Computed values

We ran ωB97M-V/SMD//B3LYP-D4 on the second transition state in the aqueous cleavage of the Si-O bond of Si(CH3)2(CH2OC(O)(C(CH3)(=CH2)))-OCH2CH3 by OH⁻ (3 further explicit waters, etchant at 1 mol/L, associative path; at this point: Si-O breaks) and found that its Wiberg bond order between the central Si and the leaving O is 0.15, its central Si atomic charge (IAO) is 1.52 e and its IAO partial charge of the leaving oxygen atom is -0.72 e.
When SiF₃-OSi(OH)₃ (SiO₂ cluster model) + H2O at TS1 of aqueous Si-O bond cleavage (3 further explicit waters, in pure water, associative path; at this point: Si-O forms) is calculated with ωB97M-V/SMD//B3LYP-D4, the Wiberg bond order between the central Si and the leaving O is 0.76, the central Si atomic charge (IAO) is 2.08 e, the IAO partial charge of the leaving oxygen atom is -1.03 e and the WBI of the forming Si–O bond is 0.24.
When the intermediate in the aqueous cleavage of the Si-O bond of Si(OH)3-OAl(OH)2(H2O) (a cluster model of a silicate of Al) by F⁻ (3 further explicit waters, etchant at 1 mol/L, associative path; at this point: adduct) is calculated with ωB97M-V/SMD//B3LYP-D4, the Wiberg bond order between the central Si and the leaving O is 0.43, the central Si atomic charge (IAO) is 1.92 e, the IAO partial charge of the leaving oxygen atom is -0.88 e and the Wiberg bond index of the newly formed Si–F bond is 0.49.
We ran ωB97M-V/SMD//B3LYP-D4 on the intermediate in the aqueous cleavage of the Si-O bond of Si(CH3)2F-OSiH3 (a cluster model of a low-k organosilicate) by water (3 further explicit waters, in pure water, associative path; at this point: adduct) and found that its Wiberg bond order between the central Si and the leaving O is 0.41, its central Si atomic charge (IAO) is 1.71 e and its IAO partial charge of the leaving oxygen atom is -0.98 e.